Simulation summary

PBEsol+SOC predicts that a (0001) film of Co (about 10 Å thick) has a DOS within ~0.2 eV of EF of 0.919 states/eV per atom, a largest local spin magnetic moment μ_spin of 1.660 Bohr magnetons and a largest absolute orbital contribution to an atom's magnetic moment of 0.076 Bohr magnetons.
HSE06 gives the (10-10) surface of BaCu2Al in P63/mmc (11.1 Å film) (remark: doubtful) a DOS within ~0.2 eV of EF of 0.355 states/eV per atom.
LDA predicts that Au2 Sn1 Sr1 Zn1(1 0 0) in I-4m2 (t_film = 4.4 Å) has a DOS within ~0.2 eV of EF of 0.707 states/eV per atom.
PBEsol predicts that Sc1 Zn5 Zr2(1 0 0) in I4/mmm (t_film = 11.1 Å) has a DOS within ~0.2 eV of EF of 0.769 states/eV per atom.
HSEsol gives RhCo2Al3 in P4/mmm a DOS within ~0.2 eV of EF of 0.254 states/eV per atom, a near-EF spin polarization of 26.27 % and a largest local spin magnetic moment μ_spin of 0.875 Bohr magnetons.
HSE06 predicts that S1 Te1 W1(0 0 1) in F-43m (t_film = 15.2 Å) has a DOS within ~0.2 eV of EF of 0.486 states/eV per atom.
r2SCAN gives As4 B2 In3 P1 in Imm2 a DOS within ~0.2 eV of EF of 0.029 states/eV per atom.
vdW-DF3-opt2 predicts that La1 Mg2 Pd2(1 0 0) in I4/mmm (t_film = 10.3 Å) (remark: doubtful) has a DOS within ~0.2 eV of EF of 0.478 states/eV per atom.
r2SCAN gives Sr2Pd2In3 in C2/m a DOS within ~0.2 eV of EF of 0.460 states/eV per atom.
r2SCAN gives La2 O3 Y1(10-10) in P-3m1 (t_film = 12.1 Å) a DOS within ~0.2 eV of EF of 0.408 states/eV per atom.
r2SCAN predicts that In1 Pt2 Y2(1 0 0) in P4/mbm (t_film = 11.5 Å) (remark: doubtful) has a DOS within ~0.2 eV of EF of 0.533 states/eV per atom.
PBEsol predicts that the (110) surface of NiCu4 in I4/m (7.9 Å film) has a DOS within ~0.2 eV of EF of 0.500 states/eV per atom.